When Ir-193 Mossbauer data on cubic AlIrLa4 (F-43m) is calculated with DFT (r2SCAN), the Mössbauer quadrupole splitting of iridium is 4.00 mm/s, the principal component of the electric field gradient at the iridium site is 25.9 ×10²¹ V/m² and the electric field gradient asymmetry η at the iridium nucleus is 0.00.
We ran DFT (r2SCAN) on Ir-193 Mossbauer data on tetragonal GaIr2Mo (P4/mmm) and found that its Mössbauer quadrupole splitting of iridium is 1.96 mm/s, its principal component of the electric field gradient at the iridium site is 12.7 ×10²¹ V/m² and its electric field gradient asymmetry η at the iridium nucleus is 0.00.
We ran DFT (r2SCAN) on Au-197 Mossbauer data on tetragonal AuBaGaZn2 (I4mm) and found that its Mössbauer quadrupole splitting of gold is -1.23 mm/s, its principal component of the electric field gradient at the gold site is -11.6 ×10²¹ V/m² and its electric field gradient asymmetry η at the gold nucleus is 0.00.
When Au-197 Mossbauer data on tetragonal AuIn4Mg5 (P4/mmm) is calculated with DFT (r2SCAN), the Mössbauer quadrupole splitting of gold is 0.70 mm/s, the principal component of the electric field gradient at the gold site is 6.58 ×10²¹ V/m² and the electric field gradient asymmetry η at the gold nucleus is 0.00.
When the 197Au Mössbauer spectrum of AuAsTe2 (P2) is calculated with r²SCAN+rVV10, the Mössbauer quadrupole splitting of gold is -4.49 mm/s, the principal component of the electric field gradient at the gold site is -41.4 ×10²¹ V/m² and the electric field gradient asymmetry η at the gold nucleus is 0.38.
When Au-197 Mossbauer data on hexagonal AuSmSn (P6_3mc) is calculated with DFT (r2SCAN), the Mössbauer quadrupole splitting of gold is 0.60 mm/s, the principal component of the electric field gradient at the gold site is 5.70 ×10²¹ V/m² and the electric field gradient asymmetry η at the gold nucleus is 0.00.
We ran DFT (r2SCAN) on Au-197 Mossbauer data on tetragonal Ag2AuBi (P4/mmm) and found that its Mössbauer quadrupole splitting of gold is -0.29 mm/s, its principal component of the electric field gradient at the gold site is -2.75 ×10²¹ V/m² and its electric field gradient asymmetry η at the gold nucleus is 0.00.
When Au-197 Mossbauer data on orthorhombic AuBaSe2TeY (Cmcm) is calculated with r²SCAN+rVV10, the Mössbauer quadrupole splitting of gold is 0.74 mm/s, the principal component of the electric field gradient at the gold site is 6.69 ×10²¹ V/m² and the electric field gradient asymmetry η at the gold nucleus is 0.54.